DFT results

* La2AuZnGe2 (Pmm2): r2SCAN meta-GGA (remark: the magnetic order is undecided) maximum on-site magnetic moment 0.05 μB, magnetization 0.02 T, abs((N_↑ − N_↓)/(N_↑ + N_↓)) at EF 5 %
* Na/InGaP₂(110) contact: r2SCAN meta-GGA interfacial energy σ -0.539 J/m^2
* fcc Pt(110)/orthorhombic Ge₂ON₂(110) contact: r²SCAN+rVV10 with HSE06 band edges (remark: this method failed a lab check: a barrier's change between two metals on one substrate) Ec − EF at the interface 2.22 eV, EF − Ev at the interface 2.24 eV
* P63/mcm Ti5Si3(0001) on Fd-3m C(111): r²SCAN+rVV10 with HSE06 band edges (remark: this method failed a lab check: a barrier's change between two metals on one substrate) Ec − EF at the interface 3.98 eV, EF − Ev at the interface 1.32 eV